First-principles data

A substitutional Pb impurity at the Zn site (PbZn) in rhombohedral indium gallium zinc oxide (ZnInGaO4) (#160) (ordered model, q = +2, n_def = 1×10²⁰ cm⁻³, without phonon-carrier scattering) was studied in HSE06 (partly with r2SCAN force constants) + T-matrix and Boltzmann transport (remark: the same calculation in r2SCAN missed its lab check on dopants that give free carriers; the defect's scattering is probably a little low; the real, disordered material conducts heat much less well), where its lattice thermal conductivity at 300 K (perpendicular to c) equals 18.8 W/(m K) and its lattice thermal conductivity at 300 K (along c) equals 13.4 W/(m K).
A Mo interstitial (Mo_i) in zinc blende boron phosphide (charge state q = 0) was studied in r2SCAN + T-matrix and Boltzmann transport (remark: this method missed its lab check; may not be converged in the phonon mesh; rough, as it's largely extrapolated to long waves; rough, as an atom is too loosely held to be harmonic), where its lattice thermal conductivity at 300 K (1e21 defects/cm³) equals 16.2 W/(m K).
Within r2SCAN + T-matrix and Boltzmann transport, a substitutional Fe impurity at the In site (FeIn) in bixbyite indium(III) oxide (In site of S6 symmetry, q = +1, 4 unpaired e⁻, no free-carrier scattering) (remark: this method missed its lab check on dopants that give free carriers; the defect's scattering is probably a little low; leaves out scattering by the defect's spin or reorientation; the change in the bonds probably reaches beyond the atoms calculated) is found to have a lattice thermal conductivity at 300 K (1e17 defects/cm³) of 13.4 W/(m K), a lattice thermal conductivity at 300 K (1e18 defects/cm³) of 13.4 W/(m K), a lattice thermal conductivity at 300 K (1e19 defects/cm³) of 13.3 W/(m K), a lattice thermal conductivity at 300 K (1e20 defects/cm³) of 12.1 W/(m K) and a lattice thermal conductivity at 300 K (1e21 defects/cm³) of 8.13 W/(m K).
Within r2SCAN + T-matrix and Boltzmann transport, a substitutional Cl impurity at the C site (ClC) in 3C-silicon carbide (net charge +2, 1 unpaired e⁻, 1E20 defects/cc, free-carrier scattering omitted) (remark: this method missed its lab check on dopants that give free carriers; leaves out scattering by the defect's spin or reorientation; may not be converged in the phonon mesh) is found to have a lattice thermal conductivity at 300 K (with only the defect's mass change) of 368 W/(m K).
Within r2SCAN + T-matrix and Boltzmann transport, a substitutional B impurity at the P site (BP) in zinc blende aluminium phosphide (#216) (neutral defect with 2 unpaired electrons, concentration 1 × 10²⁰ cm⁻³) (remark: this method missed its lab check; leaves out scattering by the defect's spin or reorientation; rough, as its electronic state depends on the k-points) is found to have a lattice thermal conductivity at 300 K (with only the defect's mass change) of 89.2 W/(m K) and a lattice thermal conductivity at 300 K (with only the defect's force-constant change) of 44.7 W/(m K).
Within r2SCAN + T-matrix and Boltzmann transport, Hf on Si's site in beta-Si3N4 (P63/m) (charge -2, no free-carrier scattering, 1e20 defects/cm³, averaged over directions) (remark: this method missed its lab check on dopants that give free carriers; the defect's scattering is probably a little low; this method makes the pure crystal's conductivity far too high) is found to have a lattice thermal conductivity at 300 K (free paths limited by boundaries to 20 nm) of 14.2 W/(m K), a lattice thermal conductivity at 300 K (free paths limited by boundaries to 100 nm) of 21.9 W/(m K) and a lattice thermal conductivity at 300 K (free paths limited by boundaries to 1000 nm) of 30.1 W/(m K).
Within HSE06 (partly with r2SCAN force constants) + T-matrix and Boltzmann transport, Pb on Zn's site in wurtzite ZnO (P63mc) (neutral, 1e20 defects/cm³, averaged over directions) (remark: the same calculation in r2SCAN missed its lab check) is found to have a lattice thermal conductivity at 300 K (with only the defect's mass change) of 32.4 W/(m K) and a lattice thermal conductivity at 300 K (with only the defect's force-constant change) of 31.9 W/(m K).
Within HSE06 (partly with r2SCAN force constants) + T-matrix and Boltzmann transport, Sn on As's site in zinc-blende GaAs (F-43m) (charge +1, 2 unpaired electrons, no free-carrier scattering, 1e20 defects/cm³) (remark: the same calculation in r2SCAN missed its lab check on dopants that give free carriers; the defect's scattering is probably a little low; leaves out scattering by the defect's spin or reorientation; rough, as its electronic state depends on the k-points) is found to have a lattice thermal conductivity at 300 K (with only the defect's force-constant change) of 27.8 W/(m K).
W on Ge's site in rutile GeO2 (P42/mnm) (charge +2, no free-carrier scattering, 1e20 defects/cm³, averaged over directions) was studied in r2SCAN + T-matrix and Boltzmann transport (remark: this method missed its lab check on dopants that give free carriers; the defect's scattering is probably a little low), where its lattice thermal conductivity at 300 K (with only the defect's force-constant change) equals 42.3 W/(m K).
Mo on a lattice site (MoC) in cubic carbon (C) (#227) (1×10²⁰ cm⁻³ defects in the +2 charge state, Mo displaced from the lattice site on relaxation, without phonon–carrier scattering) was studied in HSE06 (partly with r2SCAN force constants) + T-matrix and Boltzmann transport (remark: the same calculation in r2SCAN missed its lab check on dopants that give free carriers; from a small supercell, whose images affect the defect strongly), where its lattice thermal conductivity at 300 K (free paths limited by boundaries to 20 nm) equals 57.8 W/(m K), its lattice thermal conductivity at 300 K (free paths limited by boundaries to 100 nm) equals 136 W/(m K) and its lattice thermal conductivity at 300 K (free paths limited by boundaries to 1000 nm) equals 228 W/(m K).
Within HSE06 (partly with r2SCAN force constants) + T-matrix and Boltzmann transport, a substitutional B impurity at the N site (BN) in wurtzite gallium(III) nitride (#186) (q = -1, S = 1/2, no electron-phonon scattering, defect density 1e20 cm⁻³, orientational average) (remark: the same calculation in r2SCAN missed its lab check on dopants that give free carriers; the defect's scattering is probably a little low; leaves out scattering by the defect's spin or reorientation; the change in the bonds probably reaches beyond the atoms calculated; from a small supercell, whose images affect the defect strongly) is found to have a lattice thermal conductivity at 300 K (with only the defect's force-constant change) of 92.9 W/(m K).
Within HSE06 (partly with r2SCAN force constants) + T-matrix and Boltzmann transport, As on In's site in zinc-blende InP (F-43m) (charge +1, 1 unpaired electron, no free-carrier scattering, 1e20 defects/cm³) (remark: the same calculation in r2SCAN missed its lab check on dopants that give free carriers; leaves out scattering by the defect's spin or reorientation; from a small supercell, whose images affect the defect strongly) is found to have a lattice thermal conductivity at 300 K (with only the defect's mass change) of 53.8 W/(m K).
Cu on B's site in BN (F-43m) (charge -1, 1 unpaired electron, no free-carrier scattering) was studied in r2SCAN + T-matrix and Boltzmann transport (remark: this method missed its lab check on dopants that give free carriers; the defect's scattering is probably a little low; leaves out scattering by the defect's spin or reorientation; rough, as it's largely extrapolated to long waves; rough, as its electronic state depends on the k-points; the force constants are rough), where its lattice thermal conductivity at 300 K (1e21 defects/cm³) equals 82.1 W/(m K).
Within HSE06 (partly with r2SCAN force constants) + T-matrix and Boltzmann transport, Ga on Be's site in wurtzite BeO (P63mc) (charge -1, no free-carrier scattering, 1e20 defects/cm³, averaged over directions) (remark: the same calculation in r2SCAN missed its lab check on dopants that give free carriers) is found to have a lattice thermal conductivity at 300 K (with only the defect's mass change) of 199 W/(m K).
Ni on In's site in zinc-blende InAs (F-43m) (neutral, 3 unpaired electrons, 1e20 defects/cm³) was studied in PBEsol (partly with r2SCAN force constants) + T-matrix and Boltzmann transport (remark: the same calculation in r2SCAN missed its lab check; leaves out scattering by the defect's spin or reorientation; the change in the bonds probably reaches beyond the atoms calculated; from a small supercell, whose images affect the defect strongly; the host's gap nearly or wholly closes in this functional; sensitive to a small gap between the defect's levels), where its lattice thermal conductivity at 300 K (free paths limited by boundaries to 20 nm) equals 2.57 W/(m K), its lattice thermal conductivity at 300 K (free paths limited by boundaries to 100 nm) equals 4.92 W/(m K) and its lattice thermal conductivity at 300 K (free paths limited by boundaries to 1000 nm) equals 8.95 W/(m K).
A substitutional B impurity at the As site (BAs) in zinc blende aluminum arsenide (neutral defect with 2 unpaired electrons, concentration 1 × 10²⁰ cm⁻³) was studied in PBEsol (partly with r2SCAN force constants) + T-matrix and Boltzmann transport (remark: the same calculation in r2SCAN missed its lab check; leaves out scattering by the defect's spin or reorientation; rough, as its electronic state depends on the k-points; sensitive to a small gap between the defect's levels), where its lattice thermal conductivity at 300 K (with only the defect's mass change) equals 46.8 W/(m K) and its lattice thermal conductivity at 300 K (with only the defect's force-constant change) equals 29.5 W/(m K).
Within HSE06 (partly with r2SCAN force constants) + T-matrix and Boltzmann transport, a substitutional Y impurity at the In site (YIn) in w-indium(III) nitride (neutral, defect concentration 1 × 10²⁰ cm⁻³) (remark: the same calculation in r2SCAN missed its lab check) is found to have a lattice thermal conductivity at 300 K (perpendicular to c) of 96.3 W/(m K) and a lattice thermal conductivity at 300 K (along c) of 97.6 W/(m K).
Within PBEsol (partly with r2SCAN force constants) + T-matrix and Boltzmann transport, a Co interstitial (Co_i) in 2H-aluminum nitride (defect charge -1, conc. 1E20 cm-3, w/o free-carrier scattering, directional avg.) (remark: the same calculation in r2SCAN missed its lab check on dopants that give free carriers; the defect's scattering is probably a little low; from a small supercell, whose images affect the defect strongly) is found to have a lattice thermal conductivity at 300 K (free paths limited by boundaries to 20 nm) of 25.4 W/(m K), a lattice thermal conductivity at 300 K (free paths limited by boundaries to 100 nm) of 48.7 W/(m K) and a lattice thermal conductivity at 300 K (free paths limited by boundaries to 1000 nm) of 78.2 W/(m K).